formula; space group; system; functional; remark; result
LiTl2TiCl6; R-3; -; PBEsol+DMFT; -; theoretical Eg 0.70 eV
Y3Pt2AgIn3(10-10) slab; P-62m; 13.3 Å slab; GGA-PBEsol; -; density of states within about 0.2 eV of the Fermi energy 0.670 states/eV per atom
InCoTiS3; P2_1/m; neutral In on the Co site (InCo), periodic cell with 36 atoms; r2SCAN meta-GGA; -; "mean outward relaxation of the nearest neighbours around the defect 0.187 Å; maximum displacement of a host atom from its unrelaxed position 0.270 Å"
perovskite BaHfS3(001) slab; -; 6.9 Å slab; PET-OMat-S (machine-learned potential); doubtful: the cells may differ in a second way, such as a distortion that only some of them made, so their differences needn't come from the stated change; surface energy 0.44 J/m^2